DFT results

## Sr4Cu2O7 (space group P21/c)
strained cells' levels (r²SCAN, without spin-orbit coupling) results
valence-band deformation potential: 1.7 eV

## MnSb₂ (space group I4/mcm, no. 140)
phonons alone in PBEsol, with the spins held in order, at 300 K results
remark: relaxed again to a c axis 7% shorter than its try's
phonon-limited electron MFP at 300 K: 3.3 nm
ρ_ph(300 K): 77.00 μΩ-cm